Calculated properties

We ran binary-encounter-Bethe (BEB) theory on G0W0 levels//ωB97X-D3(BJ) on gaseous GeOBr2 (name: dibromooxogermanium) (remark: not checked against measurements) and found that its electron energy E_max at peak ionization cross section is 68 eV.
When gaseous AlCl2(hmds) (name: (bis(trimethylsilyl)amido)dichloroaluminium) is calculated with binary-encounter-Bethe (BEB) theory on Hartree-Fock orbitals with an ωB97M-V threshold (remark: not checked against measurements), the electron energy E_max at peak ionization cross section is 72 eV.
When gaseous SiH2Cl (name: chlorosilyl radical) is calculated with binary-encounter-Bethe (BEB) theory on G0W0 levels//ωB97X-D3(BJ) (remark: not checked against measurements), the electron energy E_max at peak ionization cross section is 62 eV.
We ran binary-encounter-Bethe (BEB) theory on G0W0 levels//ωB97X-D3(BJ) on gaseous Ga(OMe) (name: methoxogallium) (remark: not checked against measurements) and found that its electron energy E_max at peak ionization cross section is 79 eV.